Calculated properties

formula & system & method & remark & result \\
\hline
InGaZnO4 quenched into the amorphous state at 270 K ps⁻¹ & O atom (neighbours Ga at 1.85 Å (which has 4 O), Ga at 1.87 Å (3 O), Zn at 1.99 Å (4 O); 2.69 Å from the defect) at an O vacancy (charge +1; the missing O was bonded to 1 In, 1 Ga and 2 Zn; nearest metals Ga at 1.8 Å, In at 2.1 Å, Zn at 2.3 Å, Zn at 2.5 Å and In at 3.6 Å) & LAK on r²SCAN geometries & a learned potential made the glass; this form is never the stable one in HSE06 & net s spin on the atom (in its PAW sphere) 0.005 electrons; net p spin on the atom (in its PAW sphere) 0.043 electrons \\
non-crystalline In-Ga oxide of metal composition In:Ga = 1:1 & In atom (neighbours O at 2.07, 2.08, 2.13, 2.17 and 2.31 Å; nearest metal Ga at 3.01 Å; 2.65 Å from the defect) at interstitial H (charge 0; as a hydroxyl; nearest metals Ga at 2.4 Å, Ga at 2.6 Å, In at 2.7 Å, In at 2.8 Å and Ga at 2.8 Å) & r2SCAN & a learned potential made the glass; this form is never the stable one in HSE06 & net s spin on the atom (in its PAW sphere) 0.013 electrons; net p spin on the atom (in its PAW sphere) 0.015 electrons; net d spin on the atom (in its PAW sphere) 0.011 electrons \\
non-crystalline Ga-Zn oxide of metal composition Ga:Zn = 1:5 & Zn atom (neighbours O at 1.97, 1.98, 2.01 and 2.04 Å; H at 1.82 Å; nearest metal Zn at 2.82 Å; 1.82 Å from the defect) at interstitial H (charge 0; as H on metal; nearest metals Zn at 1.8 Å, Zn at 1.8 Å, Zn at 2.7 Å, Zn at 2.9 Å and Zn at 2.9 Å) & r2SCAN & a learned potential made the glass; this form is never the stable one in HSE06 & net s spin on the atom (in its PAW sphere) -0.010 electrons; net p spin on the atom (in its PAW sphere) -0.002 electrons; net d spin on the atom (in its PAW sphere) 0.075 electrons \\
non-crystalline In-Ga oxide of metal composition In:Ga = 3:1 & O atom (neighbours Ga at 1.84 Å (which has 3 O), Ga at 1.91 Å (4 O), In at 2.27 Å (6 O); 2.16 Å from the defect) at an O vacancy (charge +1; the missing O was bonded to 1 In and 2 Ga; nearest metals Ga at 1.7 Å, Ga at 2.2 Å, In at 2.2 Å, In at 3.2 Å and Ga at 3.2 Å) & HSE06 on r²SCAN geometries & a learned potential made the glass; this form is never the stable one in HSE06 & net s spin on the atom (in its PAW sphere) 0.006 electrons; net p spin on the atom (in its PAW sphere) 0.060 electrons \\
amorphous In-Ga oxide (In:Ga = 1:5) & Ga atom (neighbours O at 1.86, 1.86, 1.89 and 1.89 Å; H at 2.07 Å; nearest metal In at 2.98 Å; 2.07 Å from the defect) at interstitial H (charge 0; as H on metal; nearest metals Ga at 2.1 Å, Ga at 2.1 Å, Ga at 2.6 Å, Ga at 3.0 Å and Ga at 3.1 Å) & r2SCAN & a learned potential made the glass; this form is never the stable one in HSE06 & net s spin on the atom (in its PAW sphere) -0.007 electrons; net p spin on the atom (in its PAW sphere) -0.004 electrons; net d spin on the atom (in its PAW sphere) 0.012 electrons \\
non-crystalline Ga-Zn oxide of metal composition Ga:Zn = 2:1 & Ga atom (neighbours O at 1.81, 1.85, 1.88 and 1.94 Å; nearest metal Ga at 2.79 Å; 4.61 Å from the defect) at an O vacancy holding one H (charge 0; as H on metal; the missing O was bonded to 2 Ga and 1 Zn; nearest metals Zn at 1.9 Å, Ga at 2.0 Å, Ga at 2.5 Å, Ga at 2.7 Å and Ga at 3.2 Å) & HSE06 on r²SCAN geometries & a learned potential made the glass; this form is never the stable one in HSE06 & net s spin on the atom (in its PAW sphere) 0.001 electrons; net p spin on the atom (in its PAW sphere) 0.000 electrons; net d spin on the atom (in its PAW sphere) 0.001 electrons \\
amorphous In-Ga-Zn-O (In:Ga:Zn = 1:3:6) & Zn atom (neighbours O at 1.88, 1.93 and 2.00 Å; nearest metal Zn at 2.63 Å; 1.56 Å from the defect) at an O vacancy holding one H (charge 0; as H on metal; the missing O was bonded to 1 Ga and 3 Zn; nearest metals Zn at 1.6 Å, Zn at 1.7 Å, Zn at 1.8 Å, Zn at 3.5 Å and Zn at 3.5 Å) & HSE06 on r²SCAN geometries & a learned potential made the glass; this form is never the stable one in HSE06 & net s spin on the atom (in its PAW sphere) 0.016 electrons; net p spin on the atom (in its PAW sphere) 0.037 electrons; net d spin on the atom (in its PAW sphere) 0.026 electrons \\
non-crystalline Ga-Zn oxide of metal composition Ga:Zn = 5:1 & O atom (neighbours Ga at 1.84 Å (which has 4 O), Ga at 1.85 Å (4 O), Ga at 1.93 Å (3 O); 3.67 Å from the defect) at an O vacancy (charge +1; the missing O was bonded to 3 Ga; nearest metals Ga at 1.8 Å, Ga at 2.1 Å, Ga at 2.6 Å, Ga at 3.1 Å and Ga at 3.1 Å) & r2SCAN & a learned potential made the glass; this form is never the stable one in HSE06 & net s spin on the atom (in its PAW sphere) 0.006 electrons; net p spin on the atom (in its PAW sphere) 0.037 electrons \\